YCo3B2 [P6/mmm], +3% biaxial strain in the (0001) plane, other dimensions held | revPBE | calculated E$_{gap}$: 0.00 eV [experiment: unstrained YCo3B2 (P6/mmm): band gap 0 eV (a metal, no gap)]
C1 Mo2 N4 Nb3 [Amm2] | DFT (r2SCAN) | electronic DOS in a window of about ±0.2 eV centered on the Fermi energy: 0.197 states/eV per atom
S5 Se3 Zr4, ultrathin sheet | DFT (r2SCAN) | electron affinity χ: 5.25 eV
matlockite (PbFCl) [P4/nmm] | r2SCAN+rVV10 | electron effective mass m*: 0.42 m_0
Cl6 Fe1 Sc1, ultrathin sheet | PW91 | largest single-site spin moment (m$_{max}$): 3.883 μB
Ba2 Hf1 O6 Zr1 [Fm$\bar{3}$m], (001) biaxial strain, ε$_∥$ = -3%, ε$_⊥$ = 0 | DFT-PBEsol (remark: doubtful) | reciprocal of the direction-averaged inverse hole effective mass: 1.134 m_0
S1 Zn1 [P3m1] | PBE0@PBE | calculated minimum direct band gap: 4.080 eV [experiment: S1 Zn1 (β, F-43m): band gap 3.6 eV (0 K)]
Ba2 Bi1 O6 Sc1 [Fm$\bar{3}$m], P4/mmm-ordered, unlike-pair fraction 100% | DFT (r2SCAN) | mean atomic volume: 14.8 Å^3/atom